Calculations on BeInAlTeSe3 in P1 with DFT (PBEsol) yield a lowest optical-branch frequency at the BZ center (negative for an imaginary mode) of 65.51 cm-1.
With PET-OMAD-S (machine-learned potential), we obtain for Ge2Sn3 in R3m (under biaxial strain of +4.5% in the (0001) plane, other dimensions fixed) a lowest optical-branch frequency at the BZ center (negative for an imaginary mode) of 28.13 cm-1.
With DFT (PBEsol), we obtain for In2TaNbO8 in P2 (-0.75% biaxial strain in the (010) plane) a lowest optical-branch frequency at the BZ center (negative for an imaginary mode) of 111.8 cm-1, a mean clamped-ion dielectric constant of 5.131 and a mean long-wavelength refractive index of 2.265.
Calculations on ZrSnO4 in Cmmm (at 4 GPa) with HSE06 hybrid DFT yield a lowest optical-branch frequency at the BZ center (negative for an imaginary mode) of 117.5 cm-1.
Calculations on CaNiF6 in R-3 (+3% [1-100] uniaxial strain) with r2SCAN meta-GGA yield a lowest optical-branch frequency at the BZ center (negative for an imaginary mode) of 113.6 cm-1, a mean clamped-ion dielectric constant of 2.679 and a mean long-wavelength refractive index of 1.637.
With DFT (PBEsol), we obtain for Cu2SnS3 in Cc (+1% uniaxial strain along [001]) a lowest optical-branch frequency at the BZ center (negative for an imaginary mode) of 56.61 cm-1.
Calculations on InSbO4 in F-43m with r2SCAN meta-GGA yield a lowest optical-branch frequency at the BZ center (negative for an imaginary mode) of -110.2 cm-1.
With MACE-MPA-0 (machine-learned potential), we obtain for ZrCu2 in Cmcm a lowest optical-branch frequency at the BZ center (negative for an imaginary mode) of 57.64 cm-1.
Calculations on WSTe in F-43m (with the lattice vectors of SnSTe) with PET-OMAD-S (machine-learned potential) yield a lowest optical-branch frequency at the BZ center (negative for an imaginary mode) of 69.49 cm-1.
Calculations on BaLa2Se3 in P-3m1 with PET-OMat-S (machine-learned potential) yield a lowest optical-branch frequency at the BZ center (negative for an imaginary mode) of 70.26 cm-1.
Calculations on VPdGa2 in P4/mmm with PET-OMat-S (machine-learned potential) yield a lowest optical-branch frequency at the BZ center (negative for an imaginary mode) of 85.43 cm-1.
Calculations on Al2SiSe in I-42d with r2SCAN meta-GGA yield a lowest optical-branch frequency at the BZ center (negative for an imaginary mode) of 102.7 cm-1, a lattice thermal conductivity at 300 K, averaged over x, y and z of 18.11 W/(m·K), a lattice thermal conductivity κ_⊥ (normal to c) at 300 K of 18.19 W/(m·K), a c-axis lattice thermal conductivity at 300 K of 17.95 W/(m·K) and a mean phonon thermal conductivity κ_ph at 300 K, excluding phonon-isotope scattering of 18.96 W/(m·K).
Calculations on D022-Mn3Ga (-1% [001] uniaxial strain) with PET-OMat-S (machine-learned potential) yield a lowest optical-branch frequency at the BZ center (negative for an imaginary mode) of 178.4 cm-1.
With r2SCAN meta-GGA, we obtain for KScTe2 in R-3m a lowest optical-branch frequency at the BZ center (negative for an imaginary mode) of 92.51 cm-1, a mean clamped-ion dielectric constant of 7.033 and a mean long-wavelength refractive index of 2.652.
With DFT (PBEsol), we obtain for ScHfV2P2 in I4mm a lowest optical-branch frequency at the BZ center (negative for an imaginary mode) of 149.8 cm-1.
Calculations on Mg4SeTe3 in R3m (with the lattice vectors of Mg4STe3) with r2SCAN meta-GGA yield a lowest optical-branch frequency at the BZ center (negative for an imaginary mode) of 30.76 cm-1, a mean clamped-ion dielectric constant of 4.845, a mean long-wavelength refractive index of 2.201 and a birefringence Δn (n_e − n_o) of -0.001.
With DFT (PBEsol), we obtain for Mo4C2SiGe in P-6m2 a lowest optical-branch frequency at the BZ center (negative for an imaginary mode) of 78.45 cm-1.
Calculations on PbZn3Te4 in P-43m with r2SCAN meta-GGA yield a lowest optical-branch frequency at the BZ center (negative for an imaginary mode) of 34.92 cm-1.
With r2SCAN meta-GGA, we obtain for Sn6SiO8 in F-43m (strained +1.12% in shear between [110] and [001]) a lowest optical-branch frequency at the BZ center (negative for an imaginary mode) of -47.22 cm-1 and a mean clamped-ion dielectric constant of 4.931.
Calculations on WAu5 in Cmmm with EAM (force field) (remark: doubtful: it relaxed to a cell whose proportions differ from the given one's by over 8%) yield a lowest optical-branch frequency at the BZ center (negative for an imaginary mode) of 67.62 cm-1.
Calculations on BN in Fmm2 (-1% (010) biaxial strain) with rev-vdW-DF2 yield a lowest optical-branch frequency at the BZ center (negative for an imaginary mode) of 738.8 cm-1.
With DFT (PBEsol), we obtain for Cs2SeI4 in I4/mmm a lowest optical-branch frequency at the BZ center (negative for an imaginary mode) of 13.67 cm-1, a mean clamped-ion dielectric constant of 4.043 and a mean long-wavelength refractive index of 2.011.
Calculations on Cd4ZnS4Te in Imm2 with PET-MAD-S 1.6 (machine-learned potential) yield a lowest optical-branch frequency at the BZ center (negative for an imaginary mode) of 32.71 cm-1.
Calculations on Ba2Mn2FeCoP4 in C222 with DFT (PBEsol) yield a lowest optical-branch frequency at the BZ center (negative for an imaginary mode) of 91.79 cm-1.
Calculations on LiRuIn2 in Fm-3m with MACE-MPA-0 (machine-learned potential) yield a lowest optical-branch frequency at the BZ center (negative for an imaginary mode) of 125.4 cm-1.
Calculations on Sc3In2N5 in R-3m with DFT (PBEsol) yield a lowest optical-branch frequency at the BZ center (negative for an imaginary mode) of 84.04 cm-1, a mean clamped-ion dielectric constant of 9.343, a lattice thermal conductivity κ_⊥ (normal to c) at 300 K of 11.77 W/(m·K) and a mean long-wavelength refractive index of 3.057.
With HSE06 hybrid DFT, we obtain for NbRh in P4/mmm (-0.8% (100) biaxial strain) a lowest optical-branch frequency at the BZ center (negative for an imaginary mode) of 160.6 cm-1.
Calculations on Cu2NiSiO4 in P2/m (+1.6% strain along [001], no Poisson relaxation) with r2SCAN meta-GGA yield a lowest optical-branch frequency at the BZ center (negative for an imaginary mode) of 89.52 cm-1.
With MACE-MPA-0 (machine-learned potential), we obtain for MgZn2In2O6 in R3m a lowest optical-branch frequency at the BZ center (negative for an imaginary mode) of 54.29 cm-1.
Calculations on Ga3AlN3P in P3m1 with HSE06 hybrid DFT yield a lowest optical-branch frequency at the BZ center (negative for an imaginary mode) of 86.91 cm-1.
With HSE06 hybrid DFT, we obtain for Ca2SiO4 in Fddd a lowest optical-branch frequency at the BZ center (negative for an imaginary mode) of 117.0 cm-1.
Calculations on Ru4NiPd3P4 in P-43m with r2SCAN meta-GGA yield a lowest optical-branch frequency at the BZ center (negative for an imaginary mode) of 90.93 cm-1.